Computed values

Q: What does r²SCAN give for ZnP2I (P2_1/c)?
A: The formation energy is -0.3 eV/atom.

Task: estimate the r²SCAN+rVV10 result for PbCd2S3 (Pmn21).
Answer: formation energy -0.7 eV/atom

Q: What does r²SCAN give for FeMgSi2Te2 (C2/m)?
A: The formation energy is -0.2 eV/atom.

Q: What does r²SCAN give for CuIr2Rh2 (R-3m)?
A: The formation energy is 0.0 eV/atom.

Q: What does r²SCAN+rVV10 give for GaPbF7 (P2_1)?
A: The formation energy is -2.4 eV/atom.

Task: estimate the r²SCAN+rVV10 result for Sn2Ge3Si14 (C222_1).
Answer: formation energy 0.1 eV/atom

Q: What does r²SCAN give for InAlSiO5 (Pnma)?
A: The formation energy is -2.7 eV/atom.

Task: estimate the r²SCAN result for AlMo2W (Fm-3m).
Answer: formation energy 0.0 eV/atom

Q: What does HSE06 give for Ca5La6PdGa18O6S36 (P1)?
A: The formation energy is -1.5 eV/atom.

Q: What does r²SCAN give for Cs3TaO5 (Cm)?
A: The formation energy is -2.1 eV/atom.

Task: estimate the r²SCAN result for Ni25Pr4 (R-3m).
Answer: formation energy -0.1 eV/atom

Task: estimate the r²SCAN result for Al25Cu6Co21Ge2 (Cmmm).
Answer: formation energy -0.4 eV/atom